Calculated properties

Pb2SrS3 in P-3m1 by MACE-MPA-0 (machine-learned potential) → lowest optical phonon at the zone centre (negative if imaginary) 36.97 cm⁻¹
SnSiGe4N8 in Pm by PET-OMAD-S+D3(BJ) (machine-learned potential) → bulk modulus 143 GPa
Ti2VSi2Ge in Cmmm by DFT-LDA → density of states within about 0.2 eV of the Fermi level 0.643 states/eV per atom
Sr2TiGaN in P4/mmm by r2SCAN meta-GGA → formation energy -0.64 eV/atom